Simulation summary

Crystal & Space group & System & Method & Result \\
\hline
AgAu5 & C2/m & slab: large & r²SCAN & adsorption energy of H by r2SCAN 0.01 eV; adsorption energy of OOH by r2SCAN 4.186 eV; adsorption energy of H less that of OOH by r2SCAN -4.17 eV \\
tetragonal WB & - & (112) facet, slab: large & r²SCAN & adsorption energy of H by r2SCAN -0.21 eV \\